r2SCAN gives an O vacancy with added H near the interface of amorphous SiO2 on amorphous InGaZnO4 (model 2) (1.7 Å into the amorphous SiO2 from interface 1) (remark: one site in one model; shallow levels aren't counted; the passivant doesn't stay bonded at the defect; includes a wider rearrangement of the stack) an equilibrium charge state over the entire bandgap of amorphous InGaZnO₄ of 3 e.